DFT results

Within r2SCAN meta-GGA, Ta<sub>2</sub>Nb<sub>3</sub>Mo<sub>2</sub> in R-3m, #166 is found to have a Re(ε) at 633 nm of -3.2 and an imaginary part of the dielectric function at 633 nm of 24.

URuH5 in Immm was studied in r2SCAN meta-GGA, where its Re(ε) at 633 nm equals 6.5 and its imaginary part of the dielectric function at 633 nm equals 4.0.

Ba4PdAu2 in C2/m was studied in r2SCAN meta-GGA, where its Re(ε) at 633 nm equals -4.4 and its imaginary part of the dielectric function at 633 nm equals 8.5.

Within r2SCAN meta-GGA, Y3ScAs4 in Cmmm is found to have a Re(ε) at 633 nm of 8.8 and an imaginary part of the dielectric function at 633 nm of 11.